rebonded SB-stepped Si(001)-2×1 surface (otherwise bare), reaction CH3* + H* → CH4(g) (recombinative desorption) at the two atoms of the upper terrace's last dimer (Si-CH3 and Ge-H), 4.73 nm² cell by transition-state theory on r²SCAN+rVV10 (remark: this method missed its lab check on barriers; a structure isn't fully relaxed; the steps were kept buckled, though a level form with spins is lower in some methods) -> log k (base 10, s⁻¹), 400 °C -4.7, log k (base 10, s⁻¹), 600 °C -0.5, log k (base 10, s⁻¹), 800 °C 2.1, log k (base 10, s⁻¹), 1000 °C 3.9
hydroxylated m-HfO₂ (001) surface, bridging OH density 7.6 nm⁻², etch step *Hf + *OH + HF(g) + H2O(g) → *Hf-F + H2O(g) + H2O(g) (HF turning OH into H2O, with H2O as the proton's relay), 1.06 nm² cell by transition-state theory on r²SCAN+rVV10 (remark: not checked against measurements; a lower path may exist; the barrier may be largely the molecule's release from another site; the products lie above the transition state) -> log10 of the surface reaction rate constant in s⁻¹ at 25 °C, from the adsorbed state 10.8, log10 of the surface reaction rate constant in s⁻¹ at 250 °C, from the adsorbed state 11.9